First-principles data

Crystal & System & Method & Remark & Result \\
\hline
a Si vacancy near the interface of HfO2 on Si(001) & 0.3 Å into the Si from interface 2, the lower (001) face of Si against HfO2, at a site bonded to 2 O + 2 Si & HSE & one site in one model; one charge is only metastable; includes a wider rearrangement of the stack; not converged with the cell's size; this method missed its lab check & 0/-2 trap level above the silicon valence band edge 1.31 eV; thermodynamic transition level (0/-2), energy below the conduction band minimum of Si -0.18 eV; 0/-2 trap level above the valence band edge of amorphous HfO2 4.17 eV; trap depth below the conduction band of amorphous HfO2, 0/-2 transition 1.38 eV; -1/-2 trap level above the silicon valence band edge 1.31 eV; thermodynamic transition level (-1/-2), energy below the conduction band minimum of Si -0.18 eV \\
Si vacancy near the interface of nitrided SiO2 on Si(110) & 2.7 Å into Si from interface 1, 4-fold Si-coordinated site & HISS & one site in one model; one charge is only metastable; a nearby site is lower; a lower state of another sort isn't counted; includes a wider rearrangement of the stack; its rebonding leaves an atom further out short of a bond; not converged with the cell's size; the same calculation in HSE06 missed its lab check & +2/+1 trap level above the silicon valence band edge -0.01 eV \\
H_i in the interfacial region of Al2O3 on Si(001) & 3.7 Å deep in the Si from interface 1, upper Si(001) surface facing Al2O3, bonds to 2 Si at charge +1 vs. 1 Si at charge -1 & TASK & one site in one model; its depth differs with its charge; the same calculation in HSE06 missed its lab check & +1/0 trap level above the silicon valence band edge 0.56 eV \\
H_i in the interfacial region of Si3N4 on Si(111) & interface 1, 0.3 Å deep in Si, 1 bonded N neighbours when charged +1, 1 bonded Si when charged -1 & HISS & one site in one model; one charge is only metastable; the same calculation in HSE06 missed its lab check & 0/-1 trap level above the silicon valence band edge 1.67 eV \\
V_Si near the Si2N2O/Si(001) interface & 5.2 Å into Si from interface 1, 4-fold Si-coordinated site & TASK & one site in one model; one charge is only metastable; the same calculation in HSE06 missed its lab check & +2/0 trap level above the silicon valence band edge -0.49 eV \\
interstitial Si near the interface of Si4O5N2 on Si(001) & 0.3 Å into the amorphous Si4O5N2 from interface 1, bonded to 1 N + 3 Si at charge +2, bonded to 1 O + 2 Si at charge -2 & r²SCAN & one site in one model; one charge is only metastable; includes a wider rearrangement of the stack; a charge may be bound only by the small cell; the same calculation in HSE06 missed its lab check & 0/-1 trap level above the silicon valence band edge 2.26 eV \\
O vacancy near the interface of ZrO2/SiO2 on the (001) surface of Si & d = 0.8 Å into a-SiO2 from the second SiO2–ZrO2 interface (#3), site coordinated by 1 Si and 2 Zr & HSE & one site in one model; a metastable level; not converged with the cell's size; this method missed its lab check & +2/+1 trap level above the silicon valence band edge 0.43 eV; thermodynamic transition level (+2/+1), energy below the conduction band minimum of Si 0.70 eV; +2/+1 trap level above the valence band edge of amorphous ZrO2 3.72 eV; trap depth below the conduction band of amorphous ZrO2, +2/+1 transition 1.34 eV; +2/+1 trap level above the valence band edge of amorphous SiO2 4.27 eV; trap depth below the conduction band of amorphous SiO2, +2/+1 transition 3.21 eV \\
O vacancy near the interface of HfO2/SiO2 on the (001) surface of Si & d = 0.8 Å into a-SiO2 from the second SiO2–HfO2 interface (#3), site coordinated by 2 Hf and 1 Si & r²SCAN & one site in one model; one charge is only metastable; the defect moves or rebonds away from this site; not converged with the cell's size; the same calculation in HSE06 missed its lab check & +2/0 trap level above the silicon valence band edge -0.45 eV; +1/0 trap level above the silicon valence band edge -1.11 eV \\